When the Al-B pair (Al_{Si}–B_{C}) in 4H-SiC in P6₃mc (4H polytype, charge -1, spin 1/2, on the hexagonal site of Si and the quasi-cubic site of C, about Cs symmetry, nucleus: Si with 3 C at 1.89 to 1.90 Å and 1 B at 1.91 Å, 1.91 Å from the atom with the most spin) is calculated with r2SCAN on HSE06 geometries (remark: the isotropic part lacks core polarization), the A_iso(²⁹Si) is 21.2 MHz and the axial spin-dipolar term b of the ²⁹Si A-tensor (A∥ = a_iso + 2b) is 1.01 MHz.
We ran r2SCAN on r2SCAN+rVV10 geometries on an O atom (in CO; bonded to C) of the adsorbed product of the step Ni(CO)4 → Ni(CO)3* + CO* on pristine Al(111) (at a coverage of 0.91/nm²) (remark: the product may have lower forms) and found that its Q_Bader of O (ground state) is -1.11 e, its Bader charge on O in the core-hole state, including the charge of the hole is -0.73 e and its number of electrons gained by the adsorbate on core-hole formation from Bader analysis, which overestimates the charge transfer is 1.14.
We ran r2SCAN on r2SCAN+rVV10 geometries on a surface Ir atom (bonded to 9 Ir, and to O of the adsorbate; 0.1 Å above the adsorbate-free surface's top heavy atom) beside intact adsorbed tBuOH on bare Ir(111) (coverage 0.98 per nm²) and found that its Q_Bader of Ir (ground state) is 0.12 e and its Bader charge on Ir in the core-hole state, including the charge of the hole is -0.04 e.
We ran B3LYP-D4/C-PCM on the second transition state for Mo–O bond cleavage by aqueous F⁻ in the MoO₃ cluster model MoO₂(OH)-OMoO₂OH (2 further explicit waters, etchant at 1 mol/L, a path on which the metal first binds the new group; at this point: Mo-O breaks and H transfer) and found that its r(Mo–O_leaving) is 2.583 Å and its imag. freq. (abs. value) is 617 cm-1.
When an O atom (bonded to 2 In and 1 Zn; to 2 In and 2 Zn without the defect; 1.69 Å from the defect) at an O vacancy (charge +2; the missing O was bonded to 2 In and 2 Zn; nearest metals Zn at 2.1 Å, In at 2.2 Å, In at 2.3 Å, Zn at 2.5 Å and Ga at 2.7 Å) in amorphous InGaZnO4 (cooled at 3 K/ps) is calculated with LAK on r2SCAN geometries (remark: such values missed their lab check; a learned potential made the glass; includes a lasting rearrangement of the glass), the C_Q(¹⁷O) is 4.66 MHz.
We ran r2SCAN+rVV10 on an O atom (in C5HF6O2; bonded to C, and to Si of the surface; one of 2 alike) of reacted hexafluoroacetylacetone (enol) (split into C5HF6O2 (on N and Si) and H (on N)) on clean (0001) surface of β-Si₃N₄ (at a coverage of 0.67/nm²) (remark: the surface is metastable, as it has a lower form; other products may be lower) and found that its O-C bond distance is 1.46 Å, its interatomic distance of the O-Si bond (adsorbate to substrate) is 1.68 Å and its vertical offset Δz from the highest non-H atom of the pre-adsorption surface is 1.1 Å.
When the Ga-Mg pair (Ga_{Al}–Mg_{Al}) in theta-Al₂O₃ (charge +1, spin 1, on the Al site with 4 O at a mean 1.77 Å and the Al site with 6 O at a mean 1.93 Å, about C1 symmetry, nucleus: Al with 4 O at 1.73 to 1.83 Å, 1.83 Å from the atom with the most spin) is calculated with PBEsol on HSE06 geometries (remark: the isotropic part lacks core polarization), the isotropic ²⁷Al HFCC is -7.66 MHz and the ²⁷Al dipolar hyperfine coupling b (A∥ = a_iso + 2b) is 0.29 MHz.
When an O atom (bonded to 3 In and 1 Zn; to 4 In and 1 Zn without the defect; 3.41 Å from the defect) at interstitial H (charge -1; as a hydroxyl; nearest metals In at 2.6 Å, In at 2.7 Å, In at 2.7 Å, In at 3.0 Å and In at 3.1 Å) in amorphous In-Zn oxide (In:Zn = 5:1) is calculated with r²SCAN (remark: not checked against measurements; a learned potential made the glass; it may ionize in a larger cell; metals trap two of the electrons, and in HSE06 such forms are almost never as stable as charge +1; includes a lasting rearrangement of the glass; without the cell's charged background, about 0.2 eV higher per unit of positive charge; with the core hole its sign may differ), the O 1s binding energy shift without final-state effects, relative to the O average in the defect-free film is 0.09 eV and the initial-state O 1s core-level shift (CLS) from the same atom's binding energy in the pristine structure is -0.18 eV.
When Ruddlesden-Popper Sr5Ti4O13 with 2 La for Sr and 2 Na for Sr in 2 formula units (lowest arrangement found, stress-free, space group P1) is calculated with HSE06 on r2SCAN+rVV10 geometries (remark: not checked against measurements; its symmetry isn't settled), the calculated energy band gap is 3.6 eV.
When P on Si's site in ZrSiO4 in I41/amd (charge 0, spin 1/2, about Cs symmetry, nucleus: P with 4 O at 1.52 to 1.55 Å, part of the defect, 3.69 Å from the atom with the most spin) is calculated with DD-PBE0 on HSE06 geometries (remark: this charge is never the stable one), the Voronoi spin population of the atom is 0.008 electrons.
When a vacant O site with nitrogen introduced, located close to where amorphous Al₂O₃ meets the (001) face of bixbyite In₂O₃ (2.4 Å away from interface 1, within the bixbyite In₂O₃) is calculated with r²SCAN (remark: one site in one model; the defect moves or rebonds away from this site; includes a wider rearrangement of the stack; an unsure charge correction; not checked against measurements), the Eb vs. free N atom (EF = Ev + Eg/2 in bixbyite In₂O₃, > 0 if bound) is 2.12 eV.
We ran PBEsol on rescaled r2SCAN geometries on a substrate-free layer, 1.22 nm thick, parallel to the (100) plane of PtAl in P2₁3 (10-atomic-layer slab, both surfaces Al/Pt-terminated and cut 0.92 Å above the next Al/Pt layer, ordered F adlayer on the top surface at 4.2 atoms/nm²) (remark: this method missed its lab check on elements' work functions) and found that its (Φ_top + Φ_bottom)/2 is 5.60 eV.
We ran HSE06 on r2SCAN geometries on an O atom (bonded to 2 In and 1 Ga; 2.48 Å from the defect) at an O vacancy holding two H (charge +2; as one H on metal and a hydroxyl; the missing O was bonded to 4 In; nearest metals In at 2.1 Å, In at 2.2 Å, In at 2.5 Å, In at 2.6 Å and Ga at 3.6 Å) in amorphous In-Ga oxide (In:Ga = 2:1) (remark: such values missed their lab check; a learned potential made the glass) and found that its C_Q(¹⁷O) is 4.77 MHz.
We ran ωB97X-D3(BJ) on the gas-phase oxygen transfer Cu(hfac) + N2O → CuO(hfac) + N2 (hfac: hexafluoroacetylacetonate) (remark: spin-contaminated) and found that its entropy change from separated reactants to the transition state on the singlet potential energy surface at 298 K and 1 bar is -129.6 J/(mol K) and its zero-point vibrational energy contribution to the enthalpy of activation from separated reactants along the singlet path is -8.2 kJ mol⁻¹.
When Pd on Al's site in luzonite Ga3AlAs4 in P-43m (an ordered alloy) is calculated with r2SCAN with HSE06 band edges, the lowest stable charge state q is -2 e.
When self-trapped holes (a peroxide at charge +2) in amorphous Ga-Zn oxide (Ga:Zn = 1:2) (on atoms within a few Å of an O site at the top of the valence band, originally bonded to Zn at 1.94 Å, Zn at 1.95 Å, Zn at 1.99 Å, Zn at 2.04 Å) is calculated with HISS (remark: a learned potential made the glass; not checked against measurements, and a related check on crystals missed; a single hole may be bound too weakly; one site in one model), the charge-state transition level (2+/+) under the CBM is 2.49 eV, the charge-state transition level (+/0) under the CBM is 3.19 eV, the charge-state transition level (2+/+) referenced to the VBM is 1.17 eV and the charge-state transition level (+/0) referenced to the VBM is 0.47 eV.